[WC] Cs₂HgSe (space group Fm3̄m): E_f = -0.76 eV per atom
[GFN1-xTB (tight binding)] PdAg₇ (space group Fm3̄m): frequency of the lowest Γ-point optical mode (negative values denote imaginary frequencies) = 78.63 cm^-1
[r2SCAN+SOC] ordered SrMo₂Si₀.₅Ge₁.₅C (space group I4mm): volume = 17.1 Å³/atom
[MS1] HfS (space group P6₃mc): volume = 20.5 Å³/atom
[DFT-r2SCAN] NbB (space group Pnma): calculated VBM–CBM gap = 0.00 eV; vs lab value: NbB (B_f, Cmcm): band gap = 0 eV (a metal, no gap)
[DFT-PBEsol] BaCaScNbO₆ (space group F4̄3m): average ε∞ = 5.135, mean long-wavelength refractive index = 2.266, birefringence (ne − no) = 0.000
[DFT-r2SCAN] CoCuAg₈ (space group Cmmm) (remark: not the ground state): density of electronic states g(E) within roughly 0.2 eV on either side of the Fermi level = 0.268 states/eV per atom, spin polarisation near the Fermi level = -3.45 %, maximum spin magnetic moment on a single atom = 2.016 μ_B
[DFT-PBEsol] YRu (space group Pm3̄m): E_f = -0.22 eV per atom